Calculated properties

CTGS (TaGa₃Ca₃Si₂O₁₄) by HSEsol -> formation energy from the elements -2.84 eV/atom
α-Al₂O₃, on the r2SCAN structure by mBJ -> theoretical E_g 8.09 eV; vs measured: band gap = 8.8 eV (α, direct)
YSAG (Al₃Sc₂Y₃O₁₂) by rVV10 -> cell length a 12.451 Å; vs measured: a = 12.324 Å
Heusler SnMnRh₂ by rVV10 -> formation energy from the elements -0.35 eV/atom